DFT results

SnGeC₂, atomically thin sheet by PBE+D3(BJ) -> CBM depth below vacuum 3.2 eV
WMoO₆ [Pm], atomically thin sheet, 2 layers thick by r²SCAN+rVV10 (remark: doubtful) -> CBM depth below vacuum 8.1 eV
CdIn4As4S [R3m], (11-20) surface, 6.5 Å film by HSE06 hybrid DFT -> CBM depth below vacuum 4.2 eV
zinc blende SiGe(110) slab [F-43m], d_slab = 6.0 Å, hydrogen termination by HSE06@PBE -> CBM depth below vacuum 2.9 eV
In₂PAs(11-20) slab [R3m], film 10.6 angstroms in thickness by DFT (PBEsol) -> CBM depth below vacuum 4.2 eV
WTeS [C2/m], atomically thin sheet, 2 layers thick by vdW-DF2 -> CBM depth below vacuum 4.0 eV
α-GeTe(11-20) slab [R3m], film 10.4 angstroms in thickness by HSE06@PBE -> CBM depth below vacuum 4.0 eV; vs observed: GeTe (R3m): electron affinity = 4.2 eV (2e+20 carriers per cm³, from Al-Al2O3-GeTe junction, tunnelling)
LaLuO₃(010) slab [P2₁/m], film 3.8 angstroms in thickness by DFT (PBE) -> CBM depth below vacuum 1.6 eV
quartz-type GeO₂(0001) slab, film 7.7 angstroms in thickness by DFT (PBE) -> CBM depth below vacuum 5.7 eV
In₂Te₂S(010) slab [Cm], film 4.3 angstroms in thickness by DFT-LDA -> CBM depth below vacuum 4.0 eV
PbGe [F-43m], (110) surface, 4.6 Å film by DFT (PBE) -> CBM depth below vacuum 4.0 eV
In₂BrI [Amm2], atomically thin sheet, layer count 1 by HSE06@PBE (remark: doubtful) -> CBM depth below vacuum 2.5 eV
Al₂TeSe [R3m], atomically thin sheet, 4 layers thick by HSE06 hybrid DFT (remark: doubtful) -> CBM depth below vacuum 4.1 eV
Ta3N5 [Cmcm], (001) surface, 10.2 Å film by DFT (PBEsol) -> CBM depth below vacuum 3.6 eV
ScGa₃C₃(11-20) slab [P-6m2], film 8.6 angstroms in thickness by r2SCAN meta-GGA -> CBM depth below vacuum 3.5 eV
GeSiN2O [Cc], (010) surface, 5.6 Å film by DFT-LDA -> CBM depth below vacuum 4.6 eV
Pb₄SSe₂Te [Cm], atomically thin sheet, layer count 1 by DFT-LDA (remark: doubtful) -> CBM depth below vacuum 3.5 eV
Al₂AsSb(11-20) slab [R3m], film 6.3 angstroms in thickness by HSE06 hybrid DFT -> CBM depth below vacuum 4.8 eV
Ag₂BrI(11-20) slab [R3m], film 6.7 angstroms in thickness by RPBE+D3 -> CBM depth below vacuum 3.6 eV
GeSi₃(001) slab [P2/m], d_slab = 13.4 Å, hydrogen termination by r2SCAN meta-GGA -> CBM depth below vacuum 3.7 eV
Al₂O₃(11-20) slab [R-3], film 7.2 angstroms in thickness by DFT (PBE) -> CBM depth below vacuum 3.8 eV; vs observed: Al2O3 (amorphous): electron affinity = 3 eV
LiAlO2 [P41212], (001) surface, 6.3 Å film by HSE06@PBE -> CBM depth below vacuum 2.2 eV
CdCl2-type CdBr₂, atomically thin sheet, 3 layers thick by MS2 -> CBM depth below vacuum 3.9 eV
GeSb₂Se₄ [R3m], atomically thin sheet, layer count 1 by RPBE (remark: doubtful) -> CBM depth below vacuum 5.6 eV
GeBiSbTe4 [R3m], sheet, 1 layer by optB88-vdW (remark: doubtful) -> CBM depth below vacuum 4.4 eV
rh-In₂O₃(10-11) slab, film 4.6 angstroms in thickness by RPBE -> CBM depth below vacuum 4.7 eV; vs observed: In2O3 (Ia-3): electron affinity = 4.5 eV
GeP, atomically thin sheet by DFT (PBE) -> CBM depth below vacuum 4.1 eV
LuF₃(11-20) slab [P-3m1], film 5.8 angstroms in thickness by PW91 -> CBM depth below vacuum 1.3 eV
WSSe, neutral antisite selenium on the sulfur sublattice (Se_S) in a sheet, 36 atoms/cell by DFT (PBEsol) (remark: doubtful) -> CBM depth below vacuum 4.1 eV
GeBiSbS₄ [R3m], atomically thin sheet, 2 layers thick by rev-vdW-DF2 (remark: doubtful) -> CBM depth below vacuum 5.2 eV
Cd2SSe [P3m1], (11-20) surface, 6.4 Å film by HSEsol -> CBM depth below vacuum 3.9 eV
Al₂NP(11-20) slab [R3m], film 8.6 angstroms in thickness by DFT (PBE) -> CBM depth below vacuum 4.3 eV